First-principles data

At the DFT-PBEsol level, the neutral Y vacancy (V_Y) (14-fold site) in Y4C2Te (space group P21/m) (28-atom cell, from the pure elements) shows a defect formation enthalpy ΔH_f of 2.7 eV.

At the DFT-PBEsol level, the neutral B vacancy (V_B) (4-fold site) in IrB3 (space group P-6m2) (72-atom cell, Ir-rich) (remark: doubtful) shows a defect formation enthalpy ΔH_f of 0.4 eV.

According to PET-OMat-S (machine-learned potential), a neutral Si vacancy (site 3 of 3) in Ca2Ni3AlSi4 (space group P-4m2) (30-atom cell, from the pure elements) has a defect formation enthalpy ΔH_f of 1.7 eV.

At the DFT (r2SCAN) level, a neutral Na interstitial (Na_i) in Na2RbCsSe2 (space group P4mm) (24-atom cell, from the pure elements) shows a defect formation enthalpy ΔH_f of 2.1 eV.

At the DFT-PBEsol level, a neutral O vacancy in Ti8C5O3 (space group R-3m) (32-atom cell, from the pure elements) shows a defect formation enthalpy ΔH_f of 4.8 eV.

According to DFT (r2SCAN), a neutral Ti-on-Mo antisite defect (Ti_Mo) in CuMoTiZr (space group F-43m) (32-atom cell, from the pure elements) has a defect formation enthalpy ΔH_f of 0.6 eV.

According to r2SCAN+SOC, a neutral Au-on-Cu antisite defect (Au_Cu) in CuAu4 (space group I4/mmm) (25-atom cell, Au-rich) (remark: doubtful: it includes the strain energy of another functional's geometry) has a defect formation enthalpy ΔH_f of 0.1 eV.

According to PET-OMat-S (machine-learned potential), a neutral Nb-on-Te antisite (4-fold site) in NbCoTe2 (space group P3m1) (36-atom cell, from the pure elements) (remark: doubtful: it includes the strain energy of another functional's geometry) has a defect formation enthalpy ΔH_f of 4.3 eV.

At the rVV10 level, the neutral Se vacancy (V_Se) (site 8 of 8) in Pt5SSe8Te (space group P3m1) (45-atom cell, from the pure elements) shows a defect formation enthalpy ΔH_f of 1.4 eV.

According to DFT-PBEsol, a neutral H interstitial in CaZrN2 (space group R-3m) (28-atom cell, from the pure elements) has a defect formation enthalpy ΔH_f of 0.5 eV.

At the DFT-PBEsol level, a neutral Cu-on-Ga antisite defect (Cu_Ga) (site 3 of 3) in Ga4Cu3IrSr2 (space group P-4m2) (30-atom cell, from the pure elements) shows a defect formation enthalpy ΔH_f of 1.3 eV.

At the DFT-PBEsol level, the neutral Ti vacancy (Vac_Ti) (14-fold site) in W5V5Ti2 (space group P3m1) (36-atom cell, from the pure elements) shows a defect formation enthalpy ΔH_f of 3.4 eV.